Simulation summary

formula	symmetry	system	functional	remark	result
trigonal ordered Hf2.5Ti0.5CN2	P-3m1	neutral vacant Hf site (site 3 of 3), cell size N_atoms = 36	HSE06 hybrid DFT	-	density of states within about 0.4 eV of the Fermi level 0.196 states/eV per atom
cubic La6Sn2NO	Fm-3m	-	mBEEF	-	density of states within about 0.4 eV of the Fermi level 0.798 states/eV per atom
orthorhombic UNi2Al3	Cmmm	neutral vacant Al site (site 1 of 2), cell size N_atoms = 36	BEEF-vdW	-	density of states within about 0.4 eV of the Fermi level 1.012 states/eV per atom; net spin moment of the cell 0.000 μB; largest spin moment on one atom 1.992 μB
γ-molybdenum monocarbide	-	-	DFT-LDA	-	density of states within about 0.4 eV of the Fermi level 0.237 states/eV per atom
triclinic In3GaAl2N3AsP2	P1	-	r2SCAN meta-GGA	-	density of states within about 0.4 eV of the Fermi level 0.147 states/eV per atom; energy of mixing from Ga4Al2N3AsP2 and In4Al2N3AsP2 in the R3 structure -22.19 meV/atom
Nb5Si3	Fmmm	Ti substituting for Nb (11-fold site), 1 in 20	r2SCAN meta-GGA	-	density of states within about 0.4 eV of the Fermi level 0.369 states/eV per atom
rhombohedral Y2Rh3Au	R-3m	-	HSE06 hybrid DFT	-	density of states within about 0.4 eV of the Fermi level 0.607 states/eV per atom
trigonal TiTaGe	P31m	-	HSE06 hybrid DFT	-	density of states within about 0.4 eV of the Fermi level 0.540 states/eV per atom
Ti2CrIr	Fm-3m	V substituting for Cr, 25% V	r²SCAN+SOC	-	density of states within about 0.4 eV of the Fermi level 0.651 states/eV per atom; net spin moment of the cell 4.47 μB; largest spin moment on one atom 1.931 μB; largest orbital moment on one atom, in size 0.026 μB
tetragonal NbCuAl2	P4/mmm	Zn at the Cu position, 1 of 8 replaced	optB88-vdW	-	density of states within about 0.4 eV of the Fermi level 0.268 states/eV per atom
tetragonal Ag12CuIn3	P4/mmm	-	r²SCAN+rVV10	doubtful	density of states within about 0.4 eV of the Fermi level 0.296 states/eV per atom
orthorhombic La2PtCu3	Fmmm	Ag at the Pt position, 1 of 6 replaced	r²SCAN+SOC	-	density of states within about 0.4 eV of the Fermi level 0.609 states/eV per atom
orthorhombic Sr2NiPt5Ga8	Imma	distant dopant pair	r2SCAN meta-GGA	-	density of states within about 0.4 eV of the Fermi level 0.406 states/eV per atom; interaction energy of the pair (negative for attraction) -0.033 eV
Ta3Sn	Pm-3n	-	WC	doubtful: the average over energy may be far from the value at the Fermi level itself, and can even change the other way	density of states within about 0.4 eV of the Fermi level 1.035 states/eV per atom
cubic Ba2CuPoO6	Fm-3m	neutral antisite Cu on the Po sublattice, cell size N_atoms = 40	MS-B86bl	-	density of states within about 0.4 eV of the Fermi level 0.317 states/eV per atom
TaSi2	P3112	Ca substituting for Ta, 1 in 9	DFT (PBEsol)	-	density of states within about 0.4 eV of the Fermi level 0.273 states/eV per atom
tetragonal Pt5TlP	P4/mmm	neutral N interstitial, cell size N_atoms = 28	HISS	-	density of states within about 0.4 eV of the Fermi level 0.216 states/eV per atom
beta-NbPt3	-	Mn at the Pt position (site 1 of 4), with 4.17% manganese	HSE06 hybrid DFT	-	density of states within about 0.4 eV of the Fermi level 0.344 states/eV per atom; spin polarisation near the Fermi level -9.18 %; net spin moment of the cell 3.475 μB; largest spin moment on one atom 4.305 μB
tetragonal Zr3Te2	I4/mmm	-	r2SCAN meta-GGA	-	density of states within about 0.4 eV of the Fermi level 0.605 states/eV per atom
monoclinic SrAg2RhF8	P2/m	neutral vacant Ag site, cell size N_atoms = 36	r²SCAN+D3(BJ)	-	density of states within about 0.4 eV of the Fermi level 0.389 states/eV per atom; spin polarisation near the Fermi level -54.07 %; net spin moment of the cell 2 μB; largest spin moment on one atom 0.540 μB
tetragonal Pt9Zn2Sn	P4/mmm	Ni at the Pt position (site 1 of 4), 1 of 18 replaced	HSE06 hybrid DFT	-	density of states within about 0.4 eV of the Fermi level 0.557 states/eV per atom
orthorhombic Ba6Mg2In	Fmmm	-	r2SCAN meta-GGA	-	density of states within about 0.4 eV of the Fermi level 0.997 states/eV per atom
monoclinic HfZrTiTe6	Cm	-	r²SCAN+rVV10	-	density of states within about 0.4 eV of the Fermi level 0.344 states/eV per atom
monoclinic Sc3Sb2Te	C2/c	-	WC	-	density of states within about 0.4 eV of the Fermi level 0.464 states/eV per atom
orthorhombic CuCoSnSe4	Imma	-	DFT (PBEsol)	-	density of states within about 0.4 eV of the Fermi level 0.377 states/eV per atom
Hf5Zr3N2	C2/c	neutral Zr vacancy (13-fold site), 40-atom cell	DFT (PBEsol)	-	density of states within about 0.4 eV of the Fermi level 0.870 states/eV per atom
tetragonal TiAu2	I4/mmm	Zn at the Au position, 1 of 18 replaced	r2SCAN meta-GGA	-	density of states within about 0.4 eV of the Fermi level 0.530 states/eV per atom; spin polarisation near the Fermi level 45.81 %; net spin moment of the cell 5.445 μB; largest spin moment on one atom 0.549 μB
tetragonal CaScTiPt2	I-4m2	Ta at the Sc position, 1 of 5 replaced	BEEF-vdW	-	density of states within about 0.4 eV of the Fermi level 0.758 states/eV per atom
ScPtGa	Pnma	Ti substituting for Sc, 1 in 8	OFR2	-	density of states within about 0.4 eV of the Fermi level 0.500 states/eV per atom
Ti3Te2	I4/mmm	neutral Te-on-Ti antisite (9-fold site), 45-atom cell	rVV10	-	density of states within about 0.4 eV of the Fermi level 0.842 states/eV per atom
Ag6InSb	Pmm2	neutral Ag vacancy (site 2 of 4), 32-atom cell	DFT (PBEsol)	-	density of states within about 0.4 eV of the Fermi level 0.290 states/eV per atom
Ni4Ga3Ge	R3	neutral Ge vacancy, 32-atom cell	r²SCAN+SOC	-	density of states within about 0.4 eV of the Fermi level 0.397 states/eV per atom